First-principles data

crystal; space group; method; bulk modulus K [GPa]
AgO2Sc; P63/mmc; r2SCAN+rVV10; 141